Simulation summary

crystal; symmetry; method; result
SrTe3O8; P42/m; r²SCAN; C16 -8.0 GPa
orthorhombic La-Mn-Ni compound LaMnNi4; Cmmm; r²SCAN; "color coordinate L* 80; CIE a* 2; b* (CIELAB color) 1; chroma in the CIE L*a*b* colour space 2"
MnInCl6; C2; r2SCAN+U+rVV10; "in-plane hole effective mass 3.4 m_e; hole DOS effective mass 2.9 m_e; effective valence band density of states (300 K) 1.3e+20 cm^-3; E(VB) − E(VB−1) in the spin channel of the valence-band maximum 0.77 eV; separation of the valence-band edges of the two spin channels 0.84 eV"
cubic rubidium strontium neptunium oxide Rb4SrNp3O12; Im-3m; r2SCAN+U; average volume per atom 17 Å³ per atom